Simulation summary

When a free-standing (-201) film of 6 cation layers cut from β (C2/m) Ga2O3 (indexed on a 12.2 × 3.0 × 5.8 Å cell, 2×1 cell, with 4 HF taken up on each face per 45 Å² cell) is calculated with one-shot HSE06 on r2SCAN+rVV10 orbitals and geometries (remark: not checked against measurements), the surface energy (mean of both faces, relative to the crystal and free HF at 0 K) is -0.81 J/m^2, the energy relative to the bulk β (C2/m) phase and free HF at 0 K is -188.4 meV per cation and the binding energy per adsorbed HF relative to the pristine film (negative for favorable binding) is -1.227 eV.
When a single Co adatom on one pseudomorphic layer of Nb grown on Mo(110) is calculated with r2SCAN+rVV10 (remark: this method missed its lab check on metal adatoms; functionals disagree on its spin; the added element's arrangement is assumed), the energy change on adsorbing an isolated atom on the surface (negative if bound) is -4.160 eV.
When Al(CH3)/θ-CuAl2(001), Al-terminated surface (1.46 nm² cell) is calculated with rev-vdW-DF2 (remark: not checked against measurements), the average formation energy per adsorbate at a coverage of 0.7 nm⁻², relative to bulk Al and gas-phase CH4 and H2 is 0.43 eV and the average formation energy per adsorbate at a coverage of 9.6 nm⁻², relative to bulk Al and gas-phase CH4 and H2 is 0.44 eV.
When the reaction MoF6 → MoF5* + F* on W native oxide, modeled as a-WO3 with 4.1 OH/nm² (1.46 nm² cell, gas at 10 Pa) is calculated with transition-state theory on r2SCAN+rVV10 (remark: this method missed its lab check on sticking probabilities; from a constrained structure, not a true saddle; one patch of a glass that a learned potential made; with estimated vibrations), the decadic logarithm of the reverse reaction rate constant, k in s⁻¹, at 250 °C is 10.9 and the base-10 logarithm of the per-site forward rate in s⁻¹ at 250 °C, assuming no reverse reaction is 4.2.
When an O vacancy with added 2 H near the interface of amorphous SiO2 on amorphous InGaZnO4 (model 2) (1.7 Å into the amorphous SiO2 from interface 1) is calculated with r²SCAN (remark: one site in one model; includes a wider rearrangement of the stack; the passivant doesn't stay bonded at the defect; an unsure charge correction; its depth differs with its charge; not checked against measurements), the binding energy, positive = bound, referenced to 2 separate H interstitial atoms 5.0 Å into the amorphous SiO2, at E_F = E_V(a-InGaZnO4) is 2.35 eV.
When the reaction O-H* + MoO2Cl2 → O-MoOCl2(OH)* on hydroxylated m-ZrO2(-111) surface (4.5 bridging OH/nm²) (1.33 nm² cell) is calculated with optB88-vdW//r2SCAN+rVV10 (remark: r2SCAN+rVV10 missed its lab check on barriers), the ΔE_TS (vs. separated reactants) is -1.22 eV.
When reacted hexafluorobutadiene (split into C4F5 (on Ni and Si) and F (on Si)) on bare NiSi(010), in the setting Pnma, whose b is the shortest axis (coverage 0.89 per nm²) is calculated with r2SCAN on r2SCAN+rVV10 geometries (remark: the thin slab distorts; the surface is metastable, as it has a lower form; other products may be lower), the work function with the adsorbate present is 5.66 eV.
When the band of the symmetric Ru-O stretch of O bonded to three Ru (one mode per cell) at the reacting site after the step MoO2Cl2 → MoOCl2* + O* on bare Ru(0001) surface (1.0 nm² cell) is calculated with GGA-PBEsol (remark: such values missed their lab check in r2SCAN+rVV10; the product may have lower forms), the band position (harmonic approximation) is 525 cm^-1.
We ran r2SCAN with semicore states on an In atom (bonded to 6 O at 2.10 to 2.24 Å) in amorphous In-Ga oxide (In:Ga = 3:1) (defect-free, quenched sample 3) (remark: such values missed their lab check, which had only other elements; a learned potential made the glass; the sign means little, as η is near 1) and found that its C_Q(¹¹⁵In) is -137 MHz.
When HfCl4 adsorbed on a full inhibitor layer of methanethiol (bound by MeSH → CH3S* + ½ H2; 6.1 per nm²), less one molecule per cell, on bare Cu(111) surface (1.48 nm² cell) is calculated with r2SCAN+rVV10 (remark: the inhibitors move aside, over an unknown barrier), the shortest Cl–Cu distance between the molecule and the surface (Cl in the molecule, Cu in the surface) is 2.44 angstrom, the closest Hf···S contact, Hf of the molecule to S of an inhibitor is 2.68 angstrom, the h(Hf) of the precursor above the uppermost heavy atom of the unperturbed layer is 0.5 angstrom and the Bader charge of the adsorbate is -0.15 e.
When zinc-blende-type AlN alloyed with Zn and Mo at cation fractions of 12.5% and 4.17%, respectively (stress-free, one quasi-random Al40Zn6Mo2N48 cell) is calculated with HSE06 on r2SCAN+rVV10 geometries (remark: not checked against measurements), the valence band top measured from that of the wurtzite phase, using anion alignment is 0.05 eV and the CBM relative to wurtzite CBM (aligned at the anions) is -0.04 eV.
When La-doped wurtzite AlN with La on 16.7% of cation sites ((0001) film at +1% biaxial strain, one quasi-random Al40La8N48 cell, lowest unconstrained path found for polarization reversal in 48 formula units) is calculated with LDA (remark: not checked against measurements), the polarisation switching barrier is 47.8 meV per formula unit.